Calculated properties

TlLaOF2 [P4/nmm]
functional: vdW-DF-cx
average volume per atom: 18 Å^3/atom

Sc$_{2}$O$_{3}$ [R$\bar{3}$c]
functional: DFT-HSE06
calculated min. direct gap: 6.18 eV
expt.: Sc2O3 (Ia-3): band gap 6.0 eV (approximate)